Simulation summary

Calculations on Ta(NMe2)5 adsorbed on hydroxylated α-Al2O3(0001), with 15.3 bridging OH per nm² (associative (non-dissociative) adsorption at 0.73 nm⁻²) with rev-vdW-DF2//r²SCAN+rVV10 (remark: not checked against measurements) yield an energy of adsorption, negative when adsorption is favorable of -0.76 eV.
With RPBE//rev-vdW-DF2, we obtain for the CH2CHI/Rh(111) adsorption system (remark: the same calculation in rev-vdW-DF2 missed its lab check; some starts fell apart, so it may be short-lived) an E_ad (negative = bound) of -0.79 eV and a formation energy relative to CH4(g), HI(g) and H2(g) of 2.25 eV.